| Compound | Symmetry | Case | experiment | Method | net magnetization [μ_B/atom] |
|---|---|---|---|---|---|
| TiCrO3 | R3c | - | - | LDA | 0.40 |
| TiPbCSn | No. 156 | - | - | GGA-PBE | 0.29 |
| CoAl4O7 | C2/c | - | - | PBE+U | 0.25 |
| TiVO4 | No. 31 | - | - | LDA | 0.16 |
| Ca2NiF6 | No. 64 | - | - | r²SCAN | 0.22 |
| Nb2MnB2 | No. 127 | - | - | LDA | 0.06 |
| strontium cobalt tungstate | No. 225 | at 2 gigapascals | - | r²SCAN | 0.30 |
| ordered Na0.5Li0.5MnS2 | No. 6 | - | - | LAK | 1.00 |
| CoPt2Ni | No. 65 | +2% (010) biaxial strain | - | LDA | 0.82 |
| TiIrBr6 | C2/c | - | - | GGA-PBEsol | 0.12 |
| K2NiF4-type distrontium ruthenate | - | +1.6% (001) biaxial strain | - | GGA-PBE | 0.19 |
| Co5Pd | No. 38 | +3% (001) biaxial strain | - | GGA-PBEsol | 1.47 |
| eta-carbide W6Fe6C | - | - | - | GGA-PBE | 0.17 |
| CoAgAl2 | P4/mmm | - | - | GGA-PBEsol | 0.12 |
| MnZnSe2 | No. 12 | +1% (001) biaxial strain | - | LDA | 0.00 |
| L12 FeNi3 | Pm-3m | - | saturation moment per atom 1.2 μB (Cu3Au type, ordered, approximate) | optB88-vdW | 1.17 |